Ni(acac) adsorbed on Ni(111), acac: acetylacetonate by rev-vdW-DF2 → shortest Ni_ads–Ni_surf distance 2.30 Å, d_min(O–Ni), adsorbate O to surface Ni 2.03 Å, longest carbon-carbon bond length in the adsorbate 1.51 Å, maximum Ni-O bond length within the adsorbate 1.96 Å, maximum C-O bond length within the adsorbate 1.30 Å